Simulation summary

At the r2SCAN meta-GGA level, an O atom (neighbours Ga at 1.86 Å (which has 3 O), Zn at 1.87 Å (4 O), In at 2.06 Å (6 O); 2.84 Å from the defect) at an O vacancy (charge 0; the missing O was bonded to 1 In, 1 Ga and 1 Zn; nearest metals Ga at 1.4 Å, Zn at 1.8 Å, In at 2.2 Å, Zn at 3.0 Å and In at 3.5 Å) in amorphous InGaZnO4 with a low mass density of 5.24 g cm⁻³ (remark: such values missed their lab check; a learned potential made the glass) shows a C_Q (e²qQ/h) of ¹⁷O of 5.36 MHz and a quadrupolar asymmetry of 0.48. According to harmonic transition-state theory on r2SCAN+rVV10//rev-vdW-DF2, Al(CH3)BrCl(ads) → Al(CH3)Br(ads) + Cl(ads) on Al-terminated Al3Ti(110) (remark: the same calculation in rev-vdW-DF2 missed its lab check on barriers) has a 200 °C forward rate constant, log10(k/s⁻¹) of 10.1, a 300 °C forward rate constant, log10(k/s⁻¹) of 10.6, a 400 °C forward rate constant, log10(k/s⁻¹) of 10.9, a lg(k_rev/s⁻¹) at 300 °C, site-normalised, unit coverages of 12.2 and a log10 of the reactive sticking coefficient at 300 °C of 0.0. According to transition-state theory on HSE06-D3(BJ)//r2SCAN+rVV10, the reaction Si2H6(g) → Si2H5* + H* (dissociative adsorption) at two bonded surface atoms (bare Si and bare Si) on otherwise hydrogen-terminated Si(110) surface (1.25 nm² cell) (remark: r2SCAN+rVV10 missed its lab check on barriers) has a decadic logarithm of the rate per available site in 1/s, from the gas phase over the barrier, at 1 Torr and 400 °C of 3.6, a decadic logarithm of the rate per available site in 1/s, from the gas phase over the barrier, at 1 Torr and 600 °C of 3.2, a decadic logarithm of the rate per available site in 1/s, from the gas phase over the barrier, at 1 Torr and 800 °C of 2.9, a decadic logarithm of the rate per available site in 1/s, from the gas phase over the barrier, at 1 Torr and 1000 °C of 2.8, a log10 k (s⁻¹) for barrier crossing from the adsorbed state, 400 °C of 10.1 and a log10 k (s⁻¹) for barrier crossing from the adsorbed state, 600 °C of 10.6. At the HSE06 hybrid DFT level, a regular C-C bond with added 2 F near the interface of SiO2 on the polar faces of 4H-SiC (model 4) (1.1 Å into the 4H-SiC from interface 1, the Si face, (0001), of 4H-SiC against SiO2) (remark: one site in one model; the passivant doesn't stay bonded at the defect; the defect moves or rebonds away from this site; not checked against measurements) shows a binding energy against dissociation into 2 free F atoms (positive = bound), with charge -1 conserved of 6.98 eV. At the PBEsol ΔSCF on r2SCAN+rVV10 geometries level, a surface Mo atom (bonded to O and 10 Mo, and to O of the adsorbate; 1.1 Å below the adsorbate-free surface's top heavy atom; one of 2 alike) beside intact adsorbed OH on Mo(110)-(2×1)-O (θ = 1/2, 3-fold hollow sites) (coverage 0.89 per nm²) shows a Mo 3d5/2 core-level binding energy (CLBE, Fermi-level reference, aligned to one measured peak) of 228.10 eV and a ΔBE(Mo 3d5/2) vs. the substrate peak of 0.20 eV. According to r2SCAN+rVV10, a free-standing (001) film of 2 cation layers cut from polar orthorhombic (Pca21) HfO2 (polar axis c, with 2 H2O taken up on each face and 1 × (H⁺ taken off on the positive face and H⁺ added on the negative face) per 26 Å² cell) (remark: not checked against measurements; sensitive to the arrangement of H; the k-mesh can miss a band edge) has an electron affinity from the bulk CBM at the positive polar surface of 1.02 eV and a χ (bulk CBM, P⁻ surface) of 1.17 eV. At the HSE06 on r2SCAN+rVV10 geometries level, wurtzite AlN doped with 8.33% Ga on the cation sites (stress-free, one quasi-random Al44Ga4N48 cell) (remark: this method missed its lab check) shows a calculated energy gap (counting any defect levels) of 5.4 eV. At the HSE06 ΔSCF on r2SCAN geometries level, an O atom (neighbours Zn at 1.90 Å (which has 4 O), Zn at 1.91 Å (4 O), Zn at 1.97 Å (4 O); 3.0 Å from the defect) at an O vacancy holding one H (charge -1; as H on metal; the missing O was bonded to 2 Ga and 1 Zn; nearest metals Ga at 1.6 Å, Zn at 2.0 Å, In at 3.0 Å, Zn at 3.2 Å and Zn at 3.4 Å) in a-InGaZnO (In:Ga:Zn = 1:1:2) (remark: not checked against measurements; a learned potential made the glass; it may ionize in a larger cell; metals trap two of the electrons, and in HSE06 such forms are almost never as stable as charge +1; includes a lasting rearrangement of the glass; without the cell's charged background, about 0.2 eV higher per unit of positive charge) shows an O 1s binding energy relative to the average for oxygen in the defect-free film of -0.86 eV.